Simulation summary

Ir3InB [Pm-3m] | DFT-r2SCAN | real part of the relative permittivity at 633 nm 11 | imaginary part of the relative permittivity at 633 nm 21
Mn4AlGeC2 [P-6m2] | DFT-r2SCAN | real part of the relative permittivity at 633 nm 4.1 | imaginary part of the relative permittivity at 633 nm 31
YIrGa4Al [P4/mmm] | DFT-r2SCAN | real part of the relative permittivity at 633 nm -1.6 | imaginary part of the relative permittivity at 633 nm 20
MgHf4GaC2 [P-6m2] | DFT-r2SCAN | real part of the relative permittivity at 633 nm -0.77 | imaginary part of the relative permittivity at 633 nm 13
ordered Hf0.5Ti0.5Pd2Al [P-6m2] | DFT-r2SCAN | real part of the relative permittivity at 633 nm 3.4 | imaginary part of the relative permittivity at 633 nm 19
La2CoCuN [P4/mmm] | DFT-r2SCAN | real part of the relative permittivity at 633 nm 0.15 | imaginary part of the relative permittivity at 633 nm 17
Fe6ZnInN2 [R-3m] | DFT-r2SCAN | real part of the relative permittivity at 633 nm 5.0 | imaginary part of the relative permittivity at 633 nm 14
TaCoPd [Cmcm] | DFT-r2SCAN | real part of the relative permittivity at 633 nm 9.7 | imaginary part of the relative permittivity at 633 nm 28
Sr2Zn2In [Cmmm] | DFT-r2SCAN | real part of the relative permittivity at 633 nm -6.3 | imaginary part of the relative permittivity at 633 nm 8.0
Ta2VW3 [P4/mmm] | DFT-r2SCAN | real part of the relative permittivity at 633 nm -1.7 | imaginary part of the relative permittivity at 633 nm 19
CaHfNi2Al4 [Amm2] | DFT-r2SCAN | real part of the relative permittivity at 633 nm 2.0 | imaginary part of the relative permittivity at 633 nm 22
VAu3 [P4/mmm] | DFT-r2SCAN | real part of the relative permittivity at 633 nm -4.2 | imaginary part of the relative permittivity at 633 nm 25